Computed values

Ba2H3NO6 (P-62m), +2.4% biaxial strain in the (0001) plane | HSE06@PBE | theoretical minimum direct band gap 4.692 eV
lanthanum zinc titanate (Fm-3m) | rVV10+U | electron effective mass m* 0.64 m₀
Ru3Si3VZr2 (Amm2) | RPBE | net magnetic moment μ 0.14 μ_B/atom
GeO8SiSn2 (Pmmm) | HSE06@PBE | theoretical energy gap 2.72 eV
ordered VS0.25Se1.75 (P3m1) | PBE+D3(BJ) | volumetric mass density 5.887 g/cm^3 | mean NN distance 2.453 angstrom | cell length a 3.280 angstrom | cell parameter along the c axis 23.88 angstrom | mean distance between the vanadium site and the 6 closest atoms 2.460 angstrom
plumbous oxide (Fm-3m) | rev-vdW-DF2 | volumetric mass density 10.39 g/cm^3 | mean NN distance 2.613 angstrom | cell length a 5.226 angstrom | closest interatomic contact involving lead 2.613 angstrom [experimental value: PbO (red, P4/nmm): density = 9350 kg/m³ (298 K)]
ordered W0.5Mo0.5Pt (Pm), +4.5% uniaxial strain along [001], other dimensions held | r2SCAN | mean NN distance 2.760 angstrom | smallest first-neighbour distance of tungsten 2.718 angstrom | maximum first-shell bond length around tungsten 3.047 angstrom
Al5Co3Ru2 (P-6m2) | SevenNet-0 (machine-learned potential) | cell volume per atom 14.1 Å³ per atom
Cr3ZnInO8 (P63mc) | PBE+U | largest atomic spin magnetic moment 2.610 μ_B
Ba2CoMnO5 (Ima2) | PBE+U | largest atomic spin magnetic moment 3.850 μ_B
CoGa2Ru (Fm-3m) | MS2 | average electron speed at the Fermi level 7.527 10⁵ m/s
CaMgV2P4 (P4/mmm) | PBEsol | DOS within ~0.2 eV of E_F 0.770 states/eV per atom | spin polarisation of the electronic states near the Fermi level 71.82 % | largest atomic spin magnetic moment 1.283 μ_B